1. Ru (0001), bare, reaction C6H15O3Si* + H2 → Si(nPr)(OMe)3 + H* at a full inhibitor layer of trimethoxy(propyl)silane (bound by Si(nPr)(OMe)3 → SiC6H15O3* + ½ H2; 1.9 per nm²), supercell area of 1.57 nm²: r2SCAN+rVV10 (remark: the reference surface relaxed to a lower form) Bader charge of the reacting C atom at the transition state -0.96 e
2. methylated amorphous SiO2 (a model of SiOCH), with 2.8 Si-CH3 and 1.4 OH per nm², reaction C-H* + RuO4 → C-(RuO4·H)* at a full inhibitor layer of acetic acid (bound by AcOH + OH* → C2H3O2* + H2O; 0.7 per nm²), 1.45 nm² cell: r2SCAN+rVV10 (remark: one patch of a glass that a learned potential made; the slab may have a lower form) Bader charge of the reacting C atom at the transition state -0.85 e, Bader charge of the reacting H atom at the transition state 0.44 e
3. Mo (110), bare, reaction Mo(CO)6 → Mo(CO)5* + CO* at a full inhibitor layer of pivalic acid (bound by tBuCOOH → C5H9O* + O* + ½ H2; 2.6 per nm²), less one molecule per cell,, supercell area of 1.54 nm²: r2SCAN+rVV10 Bader charge of the reacting C atom at the transition state 0.09 e
4. otherwise hydrogen-covered 4H-SiC(11-20), reaction SiHCl3(g) → SiHCl2* + Cl* (dissociative adsorption; SiHCl2 goes to the C atom and Cl to the Si atom) at two bonded surface atoms (bare Si and bare C), surface supercell of 1.07 nm²: r2SCAN+rVV10 Bader charge of the reacting C atom at the transition state -2.74 e, Bader charge of the reacting Cl atom at the transition state -0.78 e
5. clean (100) surface of TiN, reaction GaMe3 → C3H8Ga* + H* (by C-H scission, on the surface's metal atoms; GaMe3 = trimethylgallium), supercell area of 1.16 nm²: r2SCAN+rVV10 Bader charge of the reacting C atom at the transition state -0.73 e, Bader charge of the reacting H atom at the transition state -0.25 e
6. Cu(100), with half a layer of Cl in fourfold hollows (c(2×2)), reaction SiMe3(NMe2) → C5H14NSi* + H* (by C-H scission, on the surface's metal atoms; SiMe3(NMe2) = (dimethylamino)trimethylsilane), supercell area of 1.01 nm²: r2SCAN+rVV10 Bader charge of the reacting C atom at the transition state 0.60 e, Bader charge of the reacting H atom at the transition state -0.24 e
7. W (110), bare, reaction Hf(NEtMe)4 → C12H31HfN4* + H* (by C-H scission; Hf(NEtMe)4 = tetrakis(ethylmethylamido)hafnium) at a full inhibitor layer of pyridine (bound by pyridine → C5H4N* + ½ H2; 4.7 per nm²), less one molecule per cell,, supercell area of 1.48 nm²: r2SCAN+rVV10 (remark: the inhibitors move aside, over an unknown barrier) Bader charge of the reacting C atom at the transition state -0.23 e, Bader charge of the reacting H atom at the transition state -0.14 e
8. a-Si3N4 slab terminated by NH2 (4.3 nm⁻²) and NH (4.3 nm⁻²), reaction [C4H6O2]H* + RuO4 → [C4H6O2]ORuO2(OH)* at a full inhibitor layer of butanoic acid (bound by nPrCOOH + NH2* → C4H7O2* + NH3; 4.3 per nm²), supercell area of 1.16 nm²: r2SCAN+rVV10 (remark: one patch of a glass that a learned potential made; the slab has a lower form) Bader charge of the reacting C atom at the transition state -0.07 e, Bader charge of the reacting H atom at the transition state 0.39 e